{"formula": "LuNi₅", "sg": "No. 191", "case": "under uniaxial strain of +1% in the [0001] direction", "xc": "DFT-PBEsol", "density of states within about 0.2 eV of the Fermi level [states/eV per atom]": 1.065, "spin polarisation near the Fermi level [%]": -19.96, "largest spin moment on one atom [μB]": 0.354, "energy relative to the unstrained cell [meV/atom]": 1.151, "uniaxial stress, positive in tension [GPa]": 2.856}
{"formula": "Cd2PtSSe2", "sg": "P-3m1", "xc": "DFT-HSE06", "density of states within about 0.2 eV of the Fermi level [states/eV per atom]": 0.248}